First-principles data

crystal, symmetry, system, theory, remark, result
gas-phase abstraction from SiHCl3 by atomic fluorine to form SiCl3 and HF, -, -, ωB97M-V//ωB97X-D3(BJ), -, enthalpy change of the reaction at 298 K -172.3 kJ mol⁻¹; reaction Gibbs energy Δ_rG at 100 °C and 1 bar -180.0 kJ mol⁻¹; reaction Gibbs energy Δ_rG at 200 °C and 1 bar -182.1 kJ mol⁻¹; reaction Gibbs energy Δ_rG at 300 °C and 1 bar -184.0 kJ mol⁻¹; reaction Gibbs energy Δ_rG at 400 °C and 1 bar -185.9 kJ mol⁻¹
N2H4 adsorbed on bare GaAs(110), -, "coverage 0.74 per nm², intact", r2SCAN+rVV10, -, "substrate deformation energy E_def,sub 0.16 eV; adsorbate distortion energy 0.01 eV; ΔE_int of the deformed adsorbate and slab -1.63 eV; dispersion component of the adsorption energy from the nonlocal correlation functional -0.18 eV; adsorption-induced change in zero-point energy 0.08 eV; maximum adsorbate vibrational wavenumber (harmonic approximation) 3522 1/cm"
bare rutile TiO2(110), -, "ordered monolayer of the carboxylic acid C7H5F9O2 (R-COOH → RCOO* + H*, R = 1H,1H,2H,2H-perfluorohexyl, H* on a surface anion)", rev-vdW-DF2, "this kind of calculation missed its lab check; sensitive to the slab's thickness; at one density or more, protons moved, so the layer isn't quite the equation's product", "grafting density giving the lowest per-molecule energy (of 2.09, 2.61 and 3.49) 2.09 molecules/nm²"
4H-SiC, P63mc, "Ti on Si's site next to interstitial O, 4H polytype, charge -1, spin 1/2, on the quasi-cubic site of Si, about Cs symmetry, nucleus: Si with 4 C at 1.84 to 1.91 Å, 2.97 Å from the atom with the most spin, mean of 2 alike", PBEsol on HSE06 geometries, "this charge is never the stable one; sensitive to the k-mesh; rough, as it's sensitive to the k-mesh; the isotropic part lacks core polarization", isotropic part of the ²⁹Si hyperfine tensor -8.95 MHz; ²⁹Si anisotropic HFCC A_aniso (A∥ = A_iso + 2A_aniso) -1.96 MHz
gaseous Mo(cod)(CO)4, -, "name: tetracarbonyl(1,5-cyclooctadiene)molybdenum", G0W0@ωB97X-D3(BJ)//ωB97X-D3(BJ), not checked against measurements, "binding energy of occupied level 1, counted from the highest, with levels of like energy grouped 7.2 eV; binding energy of occupied level 2, counted from the highest, with levels of like energy grouped 7.7 eV; binding energy of occupied level 3, counted from the highest, with levels of like energy grouped 10.0 eV; binding energy of occupied level 4, counted from the highest, with levels of like energy grouped 11.9 eV; binding energy of occupied level 5, counted from the highest, with levels of like energy grouped 12.4 eV; binding energy of occupied level 6, counted from the highest, with levels of like energy grouped 12.8 eV"
amorphous In-Zn-O with In:Zn = 1:2, -, "O atom (bonded to 2 In and 2 Zn; 3.00 Å from the defect) at an O vacancy (charge +2; the missing O was bonded to 1 In and 3 Zn; nearest metals Zn at 2.1 Å, Zn at 2.3 Å, In at 2.6 Å, Zn at 2.9 Å and Zn at 2.9 Å)", LAK on r2SCAN geometries, "such values missed their lab check; a learned potential made the glass; the sign means little, as η is near 1", ¹⁷O NMR quadrupolar coupling parameter C_Q 2.46 MHz
reaction cyclo[C(CH3)(Si)CHCHCHCH]* → (MeCp)* + Si* on Si-terminated ZrSi2(021) (axes c < a < b), -, -, RPBE//rev-vdW-DF2, not checked against measurements, "energy change of the surface reaction, each species adsorbed on its own 0.00 eV"
amorphous In-Ga-O with In:Ga = 1:5, -, "O atom (bonded to 4 Ga at 1.95 to 2.11 Å), defect-free, quenched sample 5", r²SCAN, such values missed their lab check; a learned potential made the glass, ¹⁷O NMR quadrupolar coupling parameter C_Q 2.88 MHz; η_Q 0.45
bare monoclinic WO3(001), -, "etch step *OH + *OH → *O + H2O(g) (H2O forming from OH and a neighbouring OH; once the site has reacted with 2 HBr), 1.08 nm² cell", r2SCAN+rVV10, not checked against measurements; the initial surface may have a lower form, barrier height 0.90 eV; reverse activation barrier relative to the adsorbed products 1.07 eV
non-crystalline In–Ga–Zn oxide with [In]:[Ga]:[Zn] = 3:2:1, -, "O atom (bonded to 3 In and 1 Zn at 2.02 to 2.34 Å), defect-free, quenched sample 6", HSE06 on r2SCAN geometries, such values missed their lab check; a learned potential made the glass, ¹⁷O NMR quadrupolar coupling parameter C_Q 3.03 MHz
gas-phase dissociative electron attachment e⁻ + AsCl2(hmds) → AsCl(hmds)⁻ + Cl, -, hmds: bis(trimethylsilyl)amido, PBE0-D3(BJ)//ωB97X-D3(BJ), not checked against measurements, thermochemical threshold at 0 K 1.74 eV
"single Y interstitial in amorphous SiOₓ, x = 1.5", -, "charge +3, Fermi level at mid-gap, mean over cells' lowest sites", DD-PBE0 on r2SCAN geometries, not checked against measurements; the glass is a bond-switching model; the glass settled further in some cells, formation energy with μ_Y set to the energy of an isolated Y atom -1.59 eV
stepped W(110) surface with a single Ti adatom at a close-packed step, -, -, r2SCAN+rVV10, the slab's magnetism may be an artefact, "energy change for attachment to the step from the lower terrace, relative to the terrace site -0.618 eV"
gas-phase dissociative ionization e⁻ + GeCl3(OEt) → GeCl2(OEt)⁺ + Cl + 2 e⁻, -, -, CCSD(T)//ωB97X-D3(BJ), not checked against measurements, thermochemical threshold at 0 K 11.79 eV
Cu(111)-mediated cleavage of adsorbed cyclo[CH(O)CHCHCHCH] into surface-bound C5H5 and O fragments, -, -, harmonic transition-state theory on rev-vdW-DF2, this method missed its lab check on barriers, "base-10 logarithm of the forward reaction rate constant in s⁻¹ at 200 °C 9.1; base-10 logarithm of the forward reaction rate constant in s⁻¹ at 300 °C 9.9; base-10 logarithm of the forward reaction rate constant in s⁻¹ at 400 °C 10.4; log10(k_rev/s⁻¹) at 300 °C, per site at unit coverages 3.7"
titanium silicide (TiSi), "Pnma, No. 62", "vacancy-mediated migration of cadmium, on Si's site, paired with a vacancy of Si, axes b < c < a", RPBE on r2SCAN geometries, not checked against measurements, "E_b(solute–vacancy), with E_b > 0 for attraction 0.16 eV"
an extra In atom in amorphous SiOₓ with x = 1.75, -, mean over cells' lowest sites, DD-PBE0 on r2SCAN geometries, "not checked against measurements; the glass is a bond-switching model; a charge between them is left out, as it didn't stay on the guest", (1+/3+) level relative to the valence band maximum 1.88 eV
Ge-I, -, "substitutional platinum atom, at the measured lattice, charge +1, spin 1/2, about C3v symmetry, nucleus: Ge with 4 Ge at 2.45 Å, 8.05 Å from the atom with the most spin, mean of 3 alike", DD-PBE0 on HSE06 geometries, sensitive to the k-mesh, ∫(ρ↑ − ρ↓) dV over the atom's Voronoi cell 0.008 electrons
diffusion of the interstitial F in bulk θ-CuAl2, -, -, RPBE, the same calculation in r2SCAN missed its lab check, E_mig 0.27 eV
near-interface carbon interstitial in Al2O3/4H-SiC(0001), -, "5.4 Å into the 4H-SiC from interface 2, the C face, (000-1), of 4H-SiC against Al2O3, bonded to 1 C + 2 Si at charge +2, bonded to 4 Si at charge -2", HISS, one site in one model; shallow levels aren't counted; the defect moves or rebonds away from this site; its depth differs with its charge, stable charge state at the VBM of 4H-SiC 2 e; stable defect charge in the n-type limit (E_F = E_CBM) of 4H-SiC -2 e
zinc-blende Ge0.5Si0.5, -, "substitutional oxygen on the germanium site, ordered model, charge -1, 1 unpaired electron, O relaxed off the site, like an interstitial beside a vacancy, no free-carrier scattering, 1e20 defects/cm³", HSE06 (partly with r2SCAN force constants) + T-matrix and Boltzmann transport, "the same calculation in r2SCAN missed its lab check on dopants that give free carriers; leaves out scattering by the defect's spin or reorientation; from a small supercell, whose images affect the defect strongly; the real, disordered material conducts heat much less well", defect contribution to the mean phonon scattering rate at 0.5 THz 0.076 ns⁻¹; defect contribution to the mean phonon scattering rate at 1 THz 1.4 ns⁻¹; defect contribution to the mean phonon scattering rate at 1.5 THz 11 ns⁻¹; defect contribution to the mean phonon scattering rate at 2 THz 82 ns⁻¹; defect contribution to the mean phonon scattering rate at 3 THz 110 ns⁻¹; defect contribution to the mean phonon scattering rate at 4 THz 110 ns⁻¹
gaseous Ni(C2H4)(CO), -, name: carbonyl(ethylene)nickel, G0W0@ωB97X-D3(BJ)//ωB97X-D3(BJ), not checked against measurements, "binding energy of occupied level 1, counted from the highest, with levels of like energy grouped 7.3 eV; binding energy of occupied level 2, counted from the highest, with levels of like energy grouped 7.5 eV; binding energy of occupied level 3, counted from the highest, with levels of like energy grouped 7.9 eV; binding energy of occupied level 4, counted from the highest, with levels of like energy grouped 7.9 eV; binding energy of occupied level 5, counted from the highest, with levels of like energy grouped 11.0 eV; binding energy of occupied level 6, counted from the highest, with levels of like energy grouped 13.1 eV"
non-crystalline In–Ga–Zn oxide with [In]:[Ga]:[Zn] = 3:1:1, -, "Ga atom (bonded to 4 O at 1.83 to 1.91 Å), defect-free, quenched sample 5", HSE06 on r2SCAN geometries, such values missed their lab check; a learned potential made the glass, C_Q (e²qQ/h) of ⁷¹Ga -18.1 MHz
the reaction Ni(iPr-amd)2* → Ni(iPr-amd)* + iPr-amd* on Al/Ni-terminated NiAl(110) precovered with 2.4 CH3 per nm², -, "1.64 nm² cell, iPr-amd: N,N'-diisopropylacetamidinate", harmonic transition-state theory on RPBE//rev-vdW-DF2, "only an estimate, as no saddle converged; may be too fast, as any rise to the separated fragments isn't counted; the reactant is unbound in this method, so this means little", base-10 logarithm of the forward reaction rate constant in s⁻¹ at 200 °C 5.6; base-10 logarithm of the forward reaction rate constant in s⁻¹ at 300 °C 6.9; base-10 logarithm of the forward reaction rate constant in s⁻¹ at 400 °C 7.8
CH3O adsorbed on the Ir(111) surface with 1.9 preadsorbed Cp ligands per nm², -, 1.61 nm² cell, RPBE//rev-vdW-DF2, the same calculation in rev-vdW-DF2 missed its lab check on clean surfaces; the layer has a lower arrangement that the search missed; the clean surface's cell may differ in width, change in adsorption energy relative to the clean surface (positive = weaker binding) 0.04 eV
amorphous In-Ga-Zn oxide (In:Ga:Zn = 5:1:6), -, "O atom (neighbours Zn at 1.91 Å (which has 3 O), In at 2.14 Å (6 O), In at 2.20 Å (6 O); 2.99 Å from the defect) at an O vacancy holding one H (charge 0; as H on metal; the missing O was bonded to 1 In, 1 Ga and 1 Zn; nearest metals Zn at 1.7 Å, Ga at 1.8 Å, In at 2.3 Å, Zn at 3.4 Å and Zn at 3.5 Å)", LAK on r2SCAN geometries, not checked against measurements; a learned potential made the glass; it may ionize in a larger cell; this form is never the stable one in HSE06, isotropic ¹⁷O hyperfine constant a_iso -51.7 MHz; ¹⁷O hyperfine principal value (smallest in magnitude) -40.3 MHz; oxygen-17 principal hyperfine parameter A of intermediate magnitude -40.6 MHz; ¹⁷O HFC tensor principal value of greatest magnitude -74.2 MHz
amorphous In-Ga-O with In:Ga = 1:2, -, "In atom (bonded to 7 O; to 6 O without the defect; 2.62 Å from the defect) at interstitial H (charge -1; as a hydroxyl; nearest metals Ga at 2.4 Å, In at 2.6 Å, Ga at 2.7 Å, Ga at 2.8 Å and Ga at 3.1 Å)", HSE06 on r2SCAN geometries, "such values missed their lab check, which had only other elements; a learned potential made the glass; metals trap two of the electrons, and in HSE06 such forms are almost never as stable as charge +1; includes a lasting rearrangement of the glass", QCC C_Q for In-115 -125 MHz
gaseous Mo(CO)5(NMe3), -, name: pentacarbonyl(trimethylamine)molybdenum, ωB97M-V//ωB97X-D3(BJ), -, Mo 4d character of the orbital vacated on vertical ionization 66 %; O 2p character of the orbital vacated on vertical ionization 18 %; C 2p character of the orbital vacated on vertical ionization 13 %; root-mean-square radius of the orbital emptied on vertical ionisation 1.8 Å
decomposition of surface-bound MoO2F2 to surface-bound MoOF2 and O on Mo(110) with 10.7 coadsorbed NH per nm², -, 1.12 nm² cell, r2SCAN+rVV10//rev-vdW-DF2, "the same calculation in rev-vdW-DF2 missed its lab check on clean surfaces' barriers; the barrier may be too high, as the path starts above the reactants' lowest state; the saddle has no imaginary mode on a rigid slab; the layer rearranges into a higher form than its reference, and a lower one may exist; the clean surface was searched harder than the layer; the saddle is mainly another motion than the bond's breaking", "transition-state energy relative to that on the clean surface, both referenced to the gas phase 1.97 eV"
monoclinic HfO2, "P2_1/c, No. 14", "substitutional yttrium on the hafnium site next to substitutional silicon on the hafnium site, charge 0, spin 1/2, about C1 symmetry, nucleus: Hf with 7 O at 2.01 to 2.27 Å, 2.12 Å from the atom with the most spin", HSE, "a lower, rearranged state exists; the isotropic part lacks core polarization", A_iso(¹⁷⁷Hf) -22.1 MHz; ¹⁷⁷Hf dipolar HFC A_dip (A∥ = A_iso + 2A_dip) 0.81 MHz
a-InGaZnO4 obtained at a quenching rate of 3 K ps⁻¹, -, "O atom (bonded to 1 Ga and 2 Zn; to 1 Ga and 3 Zn without the defect; 2.63 Å from the defect) at an O vacancy with one H 3.4 Å away (charge -1; as H on metal; the missing O was bonded to 2 Ga and 2 Zn; the metals nearest to the vacant site are Zn at 1.3 Å, Zn at 1.6 Å, Ga at 2.3 Å, In at 2.8 Å and Ga at 3.2 Å)", r²SCAN, "such values missed their lab check; a learned potential made the glass; it may ionize in a larger cell; metals trap two of the electrons, and in HSE06 such forms are almost never as stable as charge +1", ¹⁷O NMR quadrupolar coupling parameter C_Q -3.17 MHz; η_Q 0.74
wurtzite AlN, P63mc, "Y on Al's site next to a vacancy of N, charge +2, spin 1/2, about Cs symmetry, nucleus: Al with 4 N at 1.86 to 1.91 Å, 2.92 Å from the atom with the most spin, mean of 2 alike", DD-PBE0 on HSE06 geometries, -, aluminum-27 nuclear quadrupole coupling eQV_zz/h -3.88 MHz; ∫(ρ↑ − ρ↓) dV over the atom's Voronoi cell 0.003 electrons